RbLiRuO4 (P63) / r²SCAN / minimum ruthenium–oxygen bond distance d_min 1.77 angstrom / minimum lithium–oxygen bond distance d_min 1.92 angstrom / minimum rubidium–oxygen bond distance d_min 2.95 angstrom
NaPb2BiBr8 (No. 10) / r2SCAN+rVV10 / minimum bismuth–bromine bond distance d_min 2.87 angstrom / minimum lead–bromine bond distance d_min 2.93 angstrom / minimum sodium–bromine bond distance d_min 2.95 angstrom
Ir2MnAl (P4/mmm) / r²SCAN / minimum iridium–aluminum bond distance d_min 2.58 angstrom / minimum iridium–manganese bond distance d_min 2.65 angstrom
KBa2LaS4 (P2/m) / r2SCAN+rVV10 / minimum lanthanum–sulfur bond distance d_min 2.91 angstrom / minimum barium–sulfur bond distance d_min 3.09 angstrom / minimum potassium–sulfur bond distance d_min 3.10 angstrom
Ir2TiAl (No. 123) / r²SCAN / minimum iridium–aluminum bond distance d_min 2.60 angstrom / minimum iridium–titanium bond distance d_min 2.70 angstrom
EuMnBi2 (No. 139) / r2SCAN+rVV10 / minimum manganese–bismuth bond distance d_min 2.85 angstrom / NN Bi–Bi separation 3.20 angstrom / minimum europium–bismuth bond distance d_min 3.40 angstrom
C12H8Hg2I4N6 (No. 2) / r2SCAN+rVV10 / minimum carbon–hydrogen bond distance d_min 1.08 angstrom / NN N–N separation 1.31 angstrom / minimum carbon–nitrogen bond distance d_min 1.33 angstrom / minimum mercury–nitrogen bond distance d_min 2.49 angstrom / minimum mercury–iodine bond distance d_min 2.71 angstrom
RuRh2Pt2 (No. 71) / r²SCAN / NN Rh–Rh separation 2.60 angstrom / minimum ruthenium–rhodium bond distance d_min 2.69 angstrom / minimum ruthenium–platinum bond distance d_min 2.70 angstrom
BaNi3(P2O7)2 (No. 14) / r2SCAN+U / minimum phosphorus–oxygen bond distance d_min 1.51 angstrom / minimum nickel–oxygen bond distance d_min 2.05 angstrom / minimum barium–oxygen bond distance d_min 2.69 angstrom
Cs2NaCdAs2 (Ibam) / r2SCAN+rVV10 / minimum cadmium–arsenic bond distance d_min 2.75 angstrom / minimum sodium–arsenic bond distance d_min 2.98 angstrom / minimum cesium–arsenic bond distance d_min 3.64 angstrom
RbK2MgBr5 (No. 71) / r2SCAN+rVV10 / minimum magnesium–bromine bond distance d_min 2.56 angstrom / minimum potassium–bromine bond distance d_min 3.18 angstrom / minimum rubidium–bromine bond distance d_min 3.75 angstrom
TaNbIn (I4mm) / r²SCAN / minimum tantalum–niobium bond distance d_min 2.80 angstrom / minimum niobium–indium bond distance d_min 3.00 angstrom
Sr3PbBr8 (No. 21) / r2SCAN+rVV10 / minimum strontium–bromine bond distance d_min 3.02 angstrom / minimum lead–bromine bond distance d_min 3.03 angstrom
Fe2MoAl (No. 225) / r²SCAN / minimum iron–aluminum bond distance d_min 2.56 angstrom / minimum iron–molybdenum bond distance d_min 2.56 angstrom
SrCuV2O7 (No. 62) / r2SCAN+U / minimum vanadium–oxygen bond distance d_min 1.61 angstrom / minimum copper–oxygen bond distance d_min 1.94 angstrom / minimum strontium–oxygen bond distance d_min 2.53 angstrom
V7Fe (I4/mmm) / r²SCAN / minimum vanadium–iron bond distance d_min 2.54 angstrom / NN V–V separation 2.54 angstrom
Hf3PtC (Cmcm) / r²SCAN / minimum hafnium–carbon bond distance d_min 2.29 angstrom / minimum hafnium–platinum bond distance d_min 2.76 angstrom
InGa2Sn (No. 123) / r²SCAN / minimum gallium–tin bond distance d_min 3.11 angstrom / minimum indium–gallium bond distance d_min 3.11 angstrom
K3AgCu2Br8 (No. 164) / r2SCAN+rVV10 / minimum copper–bromine bond distance d_min 2.29 angstrom / minimum silver–bromine bond distance d_min 2.72 angstrom / minimum potassium–bromine bond distance d_min 3.12 angstrom
Li3VO4·8H2O (No. 7) / r2SCAN+rVV10 / minimum oxygen–hydrogen bond distance d_min 0.98 angstrom / minimum vanadium–oxygen bond distance d_min 1.70 angstrom / minimum lithium–oxygen bond distance d_min 1.88 angstrom
La2YSn7 (No. 65) / r²SCAN / NN Sn–Sn separation 2.91 angstrom / minimum yttrium–tin bond distance d_min 3.16 angstrom / minimum lanthanum–tin bond distance d_min 3.31 angstrom
CsDyGeBr6 (P312) / r2SCAN+rVV10 / minimum dysprosium–bromine bond distance d_min 2.79 angstrom / minimum germanium–bromine bond distance d_min 2.80 angstrom / minimum cesium–bromine bond distance d_min 3.56 angstrom
Ni8Ga2B (No. 71) / r²SCAN / minimum nickel–boron bond distance d_min 1.95 angstrom / minimum nickel–gallium bond distance d_min 2.45 angstrom / NN Ni–Ni separation 2.45 angstrom
ScTi2ZnN (No. 123) / r²SCAN / minimum titanium–nitrogen bond distance d_min 2.05 angstrom / minimum scandium–nitrogen bond distance d_min 2.17 angstrom / minimum scandium–zinc bond distance d_min 2.91 angstrom